First-principles data

BaPaOs2 (space group Fm-3m) / r2SCAN / ΔEf 0.63 eV/atom
three-coordinated O vacancy next to Sc and Al dopants in the HfO2 layer of a HfO2 (4.4 nm)/SiO2 (3.58 nm) stack / HSE06 / binding energy E_bind 2.02 eV
orthorhombic V3CrB4 (space group Amm2, orthorhombic), (001) surface plane / RPBE / energy of hydrogen adsorption with the revised Perdew–Burke–Ernzerhof (RPBE) functional -0.68 eV / OH adsorption energy (RPBE) -1.47 eV / DFT-RPBE adsorption energy of atomic hydrogen minus that of OH 0.79 eV
KAgCa2Cl6 (space group Pmmn) / r2SCAN+rVV10 / density 2.91 g/cc / decomposition energy (negative if stable) 30 meV per atom / E_coh 3.91 eV/atom
10 nm Ga17In19N36 film with Be–O defect complexes / VASP (HSE06 on PBE+U geometries) / defect energy level relative to the valence band maximum 0.1730 eV
Mg-doped CuAlS2 (10^19 cm⁻³) grown at 400 °C with an anion share of 0.4 and a Cu share of 0.1 / VASP (PBEsol) / log10 of the hole concentration in cm⁻³ 17.78 / log10 of the compensating charge density in e/cm³ 17.84 / supersaturation (μ − μ_sat) 0.157 eV
double perovskite Sr2AlSbO6 / r2SCAN+rVV10 / ΔEf -2.87 eV/atom
orthorhombic BaNi2GeSi (space group Amm2, orthorhombic), (100) surface plane, different surface termination, without spin polarization / r2SCAN+rVV10 / surface formation energy 1.15 J/m^2
CoTaTe2 (space group P21/c) / r2SCAN+rVV10 / largest local moment 1.05 μB / Js 0.00 T / energy of the lowest non-ferromagnetic order relative to the ferromagnetic state -21 meV per magnetic atom
500 °C-annealed GaP with a GaAs content of 40% and beryllium doping of 10^19.24 cm⁻³ (growth conditions: 1000 °C, anion share 0.8, 10^−2 bar hydrogen) / our DFT code (r2SCAN) / log10 of the hole concentration in cm⁻³ 19.24 / acceptor ionisation energy 0.0316 eV / supersaturation (μ − μ_sat) -0.445 eV
hexagonal BaLa4Y5 (space group P-6m2, hexagonal) / PBE / magnetic moment 0.00 μB/atom
tetragonal BaMg2Si2 (space group I4/mmm, tetragonal), (103) surface plane / r2SCAN / surface formation energy 0.67 J/m^2
cubic Rb2TaSbO6 (space group Fm-3m, cubic) / HSE06 / calculated smallest valence-to-conduction band separation at the same k-point 3.98 eV
tetragonal CrTiO5 (space group P4/n, tetragonal) / r2SCAN / optical dielectric constant calculated with r2SCAN 5.25
tetragonal YOCl (space group P4/nmm) / optB86b-vdW / magnetic moment 0.00 μB/atom
TiC on 2.1 nm HfO2 and 0.5 nm SiO2, cap plane with 2 Zr, oxygen plane with 3 vacant, contact plane with 4 vacant, second plane with 2 N and 1 O / PBEsol interface line-up with HSE06 oxide band edges / effective WF 4.48 eV